DFT results

Formula & Space group & Case & Theory & Remark & ω$_{max}$(Γ) [cm⁻¹] \\
\hline
Au$_{5}$Sn & R32 & at 5 GPa & PET-OMAD-S (machine-learned potential) & without LO-TO splitting & 153 \\
HfPb$_{2}$ & P4/nmm & - & r2SCAN & without LO-TO splitting & 131 \\
BaCuZnAl & R3m & - & r2SCAN & without LO-TO splitting & 304 \\
SrInS$_{2}$Cl & C2/m & at the lattice parameters of SrBiS$_{2}$Cl & PBEsol & without LO-TO splitting & 284 \\
In$_{4}$Al$_{3}$As$_{2}$Bi$_{5}$ & R3m & at the lattice parameters of In$_{4}$Al$_{3}$As$_{2}$Sb$_{5}$ & r2SCAN & without LO-TO splitting & 362 \\
GaB$_{2}$NSb$_{2}$ & P3m1 & - & PET-OMAD-S (machine-learned potential) & without LO-TO splitting & 852 \\
hexagonal tungsten carbide & P$\bar{6}$m2 & - & PBEsol & without LO-TO splitting & 623 \\
B2 CoAl & Pm-3m & +1% biaxial strain in the (111) plane & MACE-MPA-0 (machine-learned potential) & without LO-TO splitting & 291 \\
In$_{3}$Ga$_{5}$P$_{8}$ & R3m & - & r2SCAN & without LO-TO splitting & 385 \\
Ca$_{2}$Pd$_{3}$Ga & R$\bar{3}$m & - & MACE-MPA-0 (machine-learned potential) & without LO-TO splitting & 222 \\
HfOsIrAl & F-43m & - & PET-OMAD-S+D3(BJ) (machine-learned potential) & without LO-TO splitting & 299 \\
SrCaNBr & R3m & - & r2SCAN & without LO-TO splitting & 400 \\
K2InI5 & C2 & - & r2SCAN & without LO-TO splitting & 173 \\
LaBiAl$_{2}$O$_{6}$ & Imm2 & uniaxially strained by +3% along [100], zero transverse strain & SevenNet-0 (machine-learned potential) & without LO-TO splitting & 698 \\
TiV$_{2}$Ru & F$\bar{4}$3m & - & r2SCAN & without LO-TO splitting & 285 \\
BaTiNb$_{2}$O$_{8}$ & P$\bar{3}$m1 & under uniaxial strain of -3% in the [11$\bar{2}$0] direction & PBEsol & without LO-TO splitting & 959 \\